Calculated properties

formula; symmetry; case; functional; result
indium selenide (In3Se4); P-43m; -; hybrid DFT (HSE06); "density of states within about 0.4 eV of the Fermi energy 0.284 states/eV per atom; arithmetic mean of the Voigt and Reuss shear moduli 1.50 GPa; Hill-averaged Young's modulus 4.42 GPa; elastic stiffness c11 27.26 GPa; elastic stiffness c12 26.62 GPa; elastic stiffness c44 3.62 GPa"
Ge3SiSn3; Cm; N substitutional on Ge (N_Ge) (site 3 of 6), dopant: N, 16.7%; DFT (PBEsol); density of states within about 0.4 eV of the Fermi energy 0.190 states/eV per atom